First-principles data

compound, space group, system, method, remark, surface energy [J/m2]
tetragonal NbTi, P4/nmm, "(001) surface, 19.3 Å film", DFT-PBEsol, -, 1.7
monoclinic Ga₂Pd₆Sc, C2/m, "(110) surface, 7.7 Å film", TM, doubtful: it includes the strain energy of another functional's geometry, 1.8
tetragonal CdPb₄S₅, I4/m, "(100) surface, 9.2 Å film", PET-MAD-S 1.6 (machine-learned potential), -, 0.4
CaAg2S2, P-3m1, "(11-20) surface, 6.2 Å film", DFT (LDA), doubtful: it includes the strain energy of another functional's geometry, 0.9
orthorhombic Zr₂BN, Cmcm, "(001) surface, 4.8 Å film", r²SCAN+SOC, doubtful: it includes the strain energy of another functional's geometry, 2.6
hexagonal SnZrHf, P6̄2m, "(101̄0) surface, 6.7 Å film", DFT-PBEsol, -, 2.0
tetragonal NiCo₂B, I4̄, "(100) surface, 8.4 Å film", DFT-r2SCAN, -, 2.7
MgC2, P42/mnm, "(110) surface, 11.1 Å film", r²SCAN+rVV10, -, 0.9
triclinic Bi₅InMg₆, P1̄, "(010) surface, 6.5 Å film", DFT-HSE06, doubtful: it includes the strain energy of another functional's geometry, 0.5
cubic RhIr₃, Pm3̄m, "(111) surface, 17.6 Å film", HSE03, doubtful: it includes the strain energy of another functional's geometry, 2.6
trigonal Al₃Cu₂Ag₃, P3m1, "(112̄0) surface, 5.7 Å film", EAM (force field), -, 1.2
K2PtCl6-type TiK₂Cl₆, -, "(111) surface, 16.9 Å film", HISS, doubtful: it includes the strain energy of another functional's geometry, 0.1
rhombohedral AgPt, R3̄m, "(101̄1) surface, 4.8 Å film", DFT-PBEsol, -, 1.6
tetragonal RhCaSb₂, P4/nmm, "(101) surface, 7.9 Å film", DFT-PBEsol, -, 0.7
orthorhombic Au₂SrSiSe₄, I222, "(100) surface, 13.1 Å film", DFT-r2SCAN, -, 0.4
cubic AlNiRuMg, F4̄3m, "(110) surface, 8.4 Å film", DFT-PBEsol, -, 2.0
BeHg3S4, I-42m, "(100) surface, 5.6 Å film", DFT-HSE06, -, 0.6
rhombohedral Al₄CuNi₂, R3̄m, "(101̄1) surface, 10.4 Å film", DFT-r2SCAN, -, 2.0
SrMoO4, P21/c, "(001) surface, 3.5 Å film", r²SCAN+rVV10, -, 0.5
orthorhombic HfCu₂BaSe₄, I222, "(001) surface, 4.2 Å film", DFT-r2SCAN, -, 0.2
orthorhombic LaGe, Cmcm, "(100) surface, 11.3 Å film", DFT-PBEsol, -, 1.4
trigonal Y₃AsS₂, P3̄m1, "(101̄0) surface, 3.4 Å film", DFT (LDA), doubtful: it includes the strain energy of another functional's geometry, 1.4
ScAlGe, P4/nmm, "(100) surface, 3.9 Å film", DFT-r2SCAN, -, 1.3
orthorhombic AlPdY, Pnma, "(001) surface, 7.7 Å film", PET-OMat-S (machine-learned potential), -, 1.3
tetragonal SnBa₄F₁₀, I4/m, "(100) surface, 9.6 Å film", SevenNet-l3i5 (machine-learned potential), -, 0.6
trigonal BiLa₃Se₂, P3̄m1, "(101̄0) surface, 7.6 Å film", DFT (LDA), doubtful: it includes the strain energy of another functional's geometry, 1.1
monoclinic RuP₄, -, "(010) surface, 9.3 Å film", DFT-HSE06, -, 2.0
trigonal Ru₆MoW, P3̄m1, "(0001) surface, 8.6 Å film", PET-OMAD-S (machine-learned potential), -, 2.7
Na4OI2, I4/mmm, "(100) surface, 4.6 Å film", MS-PBEl, doubtful: it includes the strain energy of another functional's geometry, 0.2
rhombohedral NiRh₄Si₂, R3̄m, "(101̄1) surface, 10.3 Å film", r²SCAN+rVV10, doubtful: it includes the strain energy of another functional's geometry, 2.5
tetragonal GaMn₄Hf₅, P4/mmm, "(110) surface, 8.9 Å film", DFT-HSE06, doubtful: it includes the strain energy of another functional's geometry, 1.0
triclinic Ga₂Cu₃Au₆, P1̄, "(100) surface, 9.1 Å film", DFT-PBEsol, -, 1.2